At the SevenNet-l3i5 (machine-learned potential) level, MoTiN in I4<sub>1</sub>md, No. 109 (+1.6% biaxial strain parallel to (001)) shows an E<sub>strained</sub> − E<sub>unstrained</sub> of 8.017 meV atom⁻¹ and a mean in-plane stress σ<sub>∥</sub> (positive = tensile) of 6.260 GPa.

According to PET-OMat-S (machine-learned potential), Zr3Si3N8 in P-6 has an incompressibility of 130 GPa.

According to PBE, Y<sub>2</sub>O<sub>3</sub> in P4<sub>2</sub>/mcm, No. 132 has a calculated lowest direct band-gap energy E<sub>dir</sub> of 0.597 eV. When Y2O3 (Ia-3) is measured, the band gap is 5.6 eV (approximate).

At the HSE06@PBE level, Y2InGaO6 in P-6m2 (on the lattice of Bi2InGaO6) shows a calculated energy gap of 3.1 eV.

At the PBE+D3(BJ) level, SbI<sub>3</sub>Cl<sub>8</sub> in P-1, No. 2 shows a longest I–neighbour distance in the first coordination sphere of 2.918 Å.

At the HSEsol level, Na3As-type Na<sub>3</sub>P shows a calculated lowest direct band-gap energy E<sub>dir</sub> of 1.073 eV.

According to PET-OMAD-S (machine-learned potential), Sn in Fmmm, No. 69 (remark: doubtful: it includes the strain energy of another functional's geometry) has an energy relative to the Pm-3m phase of -23.22 meV atom⁻¹.

At the PBE+D3(BJ) level, SnTiS<sub>3</sub>Se in P3m1, No. 156 (+1.6% biaxial strain parallel to (0001)) shows a volume of 22 Å^3/atom.

According to PBEsol, NiCoZr<sub>2</sub>Si<sub>4</sub> in Pm, No. 6 (-0.75% biaxial strain parallel to (001)) has a volume of 14 Å^3/atom.

At the rev-vdW-DF2 level, PdZrTe<sub>4</sub> in P2/m, No. 10 shows an electronic density of states near the Fermi level (within about 0.2 eV) of 0.552 states/eV per atom.

At the PBE level, YCuCs<sub>2</sub>Br<sub>6</sub> in Fm-3m, No. 225 shows a lowest zone-centre optic mode frequency (negative when imaginary) of 22.07 cm⁻¹.

At the PBEsol level, HgPbSSe in Pmm2, No. 25 (under 3 GPa pressure) shows a length of lattice vector a of 4.082 Å, a lattice parameter b of 5.606 Å, a c of 4.083 Å, a ρ of 9.220 g cm⁻³, a mean nearest-neighbour (NN) spacing of 2.803 Å and a shortest center-to-vertex distance in the Pb coordination polyhedron of 2.803 Å.